Computed values

1. Sn2Cu2Cl7 (C2/m, No. 12): r2SCAN+rVV10 Cu-site μ_spin magnitude (incl. SOC) 0.32 Bohr magnetons
2. Pt9NiCr2 (P4/mmm, No. 123): DFT (r2SCAN) Cr-site μ_spin magnitude (incl. SOC) 3.19 Bohr magnetons, Ni-site μ_spin magnitude (incl. SOC) 1.00 Bohr magnetons
3. FePbCl5 (C2/c, No. 15): r2SCAN+U+rVV10 Fe-site μ_spin magnitude (incl. SOC) 3.89 Bohr magnetons
4. Sn3CoFe2 (Cmmm, No. 65): DFT (r2SCAN) Fe-site μ_spin magnitude (incl. SOC) 2.71 Bohr magnetons, Co-site μ_spin magnitude (incl. SOC) 1.68 Bohr magnetons, net spin moment with SOC 6.76 μB per formula unit